DFT results

- α-cristobalite SiO2(101) with 4.9 NH2 per nm², HfCl4 adsorbed, 1.63 nm² cell, gas at 10 Pa: transition-state theory on optB88-vdW//r²SCAN+rVV10 (remark: not checked against measurements; the slab has a lower form; the surface is metastable, as it has a lower form) log10 of the equilibrium fractional coverage by the intact molecule, ignoring reactions (250 °C) 0.0
- rutile TiO2 supercell (8 formula units) containing 1 oxygen vacancy and 1 Mg substituting for Ti, lowest arrangement found, (001) film at +2% biaxial strain, space group P1: GGA-PBEsol (remark: not checked against measurements) lowest zone-center optical phonon (23-atom cell, no LO-TO splitting) 48 cm-1, highest zone-center optical phonon (23-atom cell, no LO-TO splitting) 846 cm-1
- gaseous ScCl3(OMe2), name: trichloro(dimethyl ether)scandium: ωB97M-V//ωB97X-D3(BJ) change in the cation's energy on relaxing from the neutral's geometry -0.94 eV
- gaseous SiN, name: silicon mononitride: ωB97X-D3(BJ) Hirshfeld charge on the Si atom 0.35 e, Hirshfeld charge on the N atom -0.35 e, Hirshfeld spin population on the Si atom 0.19, Hirshfeld spin population on the N atom 0.81
- ZrC (zirconium carbide) in Fm-3m, cleavage along the (100) plane, cut between atomic planes 2.36 Å apart, with Zr and C outermost on both sides: r²SCAN density of broken bonds 18.0 per nm², longitudinal elastic stiffness along the plane's normal 470 GPa
- melt-quenched amorphous InGaZnO4 (quench rate 270 K/ps), O atom (bonded to 3 In and 1 Zn at 2.04 to 2.23 Å), defect-free, quenched sample 6: r²SCAN with semicore states (remark: such values missed their lab check; a learned potential made the glass) quadrupole coupling C_Q of ¹⁷O -3.57 MHz
- clean Si(001)-(2×1) with its surface layer replaced by Ge, reaction Al (second layer) + Ge (top layer) → Al (top layer) + Ge (second layer) (direct exchange between the top two layers; the two bonded atoms swap places directly, with no adatom or vacancy to help), 2.36 nm² cell: HSE06-D3(BJ)//r²SCAN+rVV10 (remark: not checked against measurements) reaction energy (to the product, at the best site found) -0.46 eV
- bare Ge(100), with buckled dimers (p(2×2)), surface Ge atom (bonded to 3 Ge, and to N of the adsorbate; 0.5 Å below the adsorbate-free surface's top heavy atom) beside intact adsorbed SiMe3(NMe2), coverage 0.78 per nm²: r²SCAN+rVV10 shortest bond length Ge-Ge 2.49 Å, longest bond length Ge-Ge 2.63 Å, bond length Ge-N (to the adsorbate) 2.19 Å
- the first transition state in the aqueous cleavage of the Si-Ge bond of Si(SiH3)2(OH)-GeH3 (a cluster model of SiGe) by HF2⁻, 3 further explicit waters, etchant at 1 mol/L, associative path; at this point: Si-F forms and 2 H transfers: B3LYP-D4/C-PCM Si-Ge distance (bond to the leaving group) 2.454 Å, magnitude of the imaginary frequency 103 cm-1, Si-F distance (forming bond) 2.118 Å, angle between the forming bond and the bond to the leaving group 179 degrees
- reaction [Mn(H2O)6]²⁺ + C6H5O7³⁻ ⇌ [Mn(C6H5O7)(H2O)4]⁻ + 2 H2O in aqueous solution, ligand, in any protonation state: citrate: r²SCAN-D4/SMD//B3LYP-D4 with no outer waters (remark: the same calculation in ωB97M-V/SMD missed its lab check; the method's mean absolute error on like measurements is 8.8 log units) log10 of the binding constant at 25 °C 15.8
- isolated Mn⁰–Ag⁰ atom pair, lowest electronic state found, relative to the separate atoms: scalar-relativistic MP2 (remark: not checked against measurements) interaction energy (0.3 Å apart) 7626.0 eV, interaction energy (0.35 Å apart) 5126.9 eV, interaction energy (0.4 Å apart) 3572.0 eV, interaction energy (0.45 Å apart) 2565.8 eV, interaction energy (0.5 Å apart) 1894.6 eV, interaction energy (0.6 Å apart) 1026.8 eV
- gaseous Si(NMe2)3(dmp), dmp: 3-dimethylaminopropyl: PBE0-D3(BJ) dipole moment 0.46 D, HOMO energy -5.68 eV, theoretical HOMO-LUMO gap 5.43 eV, zero-point energy 1095.9 kJ/mol, standard entropy at 298 K 649 J/(mol K), harmonic wavenumber of the strongest infrared band 2973 cm-1
- gaseous Ru(cod)(CO)2, name: dicarbonyl(1,5-cyclooctadiene)ruthenium: ωB97X-D3(BJ) shortest Ru-C distance (center to ligand) 1.872 Å, longest Ru-C distance (center to ligand) 2.362 Å, C-Ru-C angle 91 degrees, smallest C-Ru-cod angle 122 degrees, largest C-Ru-cod angle 135 degrees
- gaseous Pt(CO)3(PH3), name: tricarbonyl(phosphine)platinum: ωB97X-D3(BJ) Pt-C distance (center to ligand) 1.962 Å, Pt-P distance 2.336 Å, smallest C-Pt-C angle 112 degrees, largest C-Pt-C angle 113 degrees, C-Pt-P angle 106 degrees
- the gas-phase dissociative ionization e⁻ + HfBr(NMe2)2 → Hf(NMe2)2 + Br⁺ + 2 e⁻: PBE0-D3(BJ)//ωB97X-D3(BJ) (remark: not checked against measurements) thermochemical threshold energy at 0 K 16.41 eV
- the reaction Rh(Me-amd)(CO)2* + O* → Rh(CO)2* + CH3NC(CH3)(O)NCH3* on Rh(111), Me-amd: N,N'-dimethylacetamidinate: harmonic transition-state theory on optB88-vdW//rev-vdW-DF2 (remark: the same calculation in rev-vdW-DF2 missed its lab check on barriers; only an estimate, as no saddle converged) log10 of the forward rate constant in s⁻¹ (200 °C, per site at unit coverages) -6.7, log10 of the forward rate constant in s⁻¹ (300 °C, per site at unit coverages) -3.4, log10 of the forward rate constant in s⁻¹ (400 °C, per site at unit coverages) -1.0, log10 of the backward rate constant in s⁻¹ (300 °C, per site at unit coverages) 6.8